Computed values

[r²SCAN+rVV10] CaSnN2 (space group #29): bulk modulus = 81 GPa
[r²SCAN+rVV10] Pt5Hf4SnS20 (space group #12): bulk modulus = 41 GPa
[r²SCAN+rVV10] La6YS8 (space group Fm-3m): bulk modulus = 76 GPa
[DFT (r2SCAN)] TlSe-type TlInS2 (space group I4/mcm): bulk modulus = 28 GPa